[r2SCAN meta-GGA] Co2RhAl3 in P4/mmm: bulk modulus K = 193 GPa
[r2SCAN meta-GGA] CsGdO2 in P63/mmc: occupation n_2p per O atom = 5.0, DOS-weighted average of E − E_VBM over occupied O 2p states = -1.20 eV